First-principles data

crystal, space group, system, functional, remark, result
stannum indium sulfide (In4SnS8), "R3m, no. 160", (02-21) surface plane, r2SCAN+rVV10, -, γ_surf 0.46 J/m^2
Ba2CaIrO6, Fm-3m, (110) surface, r2SCAN, -, γ_surf 1.14 J/m^2
ZrCoGa, "P-62m, no. 189", -, r2SCAN, -, volume per atom 15.5 A^3/atom
CsTbS2, "P63/mmc, no. 194", -, an optimally tuned hybrid, 4f levels left out, theoretical band-gap energy 3.80 eV
SrAg2Se2, "P-3m1, no. 164", -, a fit to the RPA's screening (on r2SCAN's bands), -, range-separation parameter μ 1.27 Å⁻¹
CaGa2Ge2O8, "C2/c, no. 15", -, r2SCAN, -, formation energy from the elements -2.16 eV atom⁻¹
Sc4Se5S, "C2/m, no. 12", -, r2SCAN+rVV10, -, formation energy from the elements -1.93 eV atom⁻¹
Ca5Sn2Bi(001) surface, "I4/mcm, no. 140", -, r2SCAN, "on (001), N next to Ca, H to Bi and Ca", r2SCAN E_act for NH3_ads dissociation 0.92 eV; dissociative adsorption barrier of gas-phase NH3 (r2SCAN) 0.00 eV; NH3 dissociation TS energy (r2SCAN) 0.002 eV
Th3CoSi2, Pnma, -, r2SCAN, -, magnetic moment 0.18 μB per atom
Sr3AlHO4, "I4/mcm, no. 140", -, "r2SCAN+U ΔSCF, scaled to measurement", -, "estimated E_abs (Ce³⁺, lowest 4f→5d) 3.23 eV"
Ca4Ag3Zn, Pmm2, -, r2SCAN+rVV10, -, modulus of elasticity in shear 17 GPa; elastic modulus 45 GPa
MoSi15(CN2)8N16, P1, -, r2SCAN, -, modulus of elasticity in shear 29 GPa; elastic modulus 78 GPa